Computed values

| formula | case | functional | remark | result |
|---|---|---|---|---|
| oxygen-vacancy–sulfur complex near the interface of an amorphous Al2O3 film on amorphous In3GaZn2O8 | 0.4 Å into the a-Al2O3 from interface 1 | HSE06 | one site in one model; the passivant doesn't stay bonded at the defect; its depth differs with its charge; this method missed its lab check | (+6/+4) charge transition level above the a-In3GaZn2O8 VBM 1.20 eV; (+4/+2) charge transition level above the a-In3GaZn2O8 VBM 1.76 eV; (+4/0) charge transition level above the a-In3GaZn2O8 VBM 1.75 eV |
| Ga_Hf defect near the interface between amorphous HfO2 and the amorphous In3GaZn2O8 beneath it | a-HfO2 side, 1.9 Å from interface 1, site with 8 O nearest neighbors | HISS | one site in one model; includes a wider rearrangement of the stack; involves a charge at which the stack's own anions bond to each other; not converged with the cell's size; the same calculation in HSE06 missed its lab check | (+1/-1) charge transition level above the a-In3GaZn2O8 VBM 1.91 eV |